According to r2SCAN, interstitial O in TaB2 (P6/mmm) (most stable site, O next to 2 B) (remark: the real crystal is probably full of vacancies, unlike this ideal one) has a lowest of the three local vibrational mode energies of O (host atoms fixed) of 72 meV, an O vibrational energy ħω (middle of three modes, frozen host lattice) of 85 meV and a highest O vibrational frequency ħω in the rigid-lattice approximation of 105 meV.